Computed values

| Compound | Space group | Case | Functional | Remark | (+/0) CTL above the VBM [eV] | (+/0) CTL below the CBM [eV] | (0/-) CTL above the VBM [eV] | (0/-) CTL below the CBM [eV] |
|---|---|---|---|---|---|---|---|---|
| ZnInGaO4 | No. 160 | Rh_Ga | HSE06 | less sure for a partly filled d or f shell; the host's gap may be too narrow | 1.05 | 1.99 | 2.79 | 0.24 |